Computed values

[r²SCAN+rVV10] TiGeO3 in R-3: enthalpy of formation = -2.48 eV atom⁻¹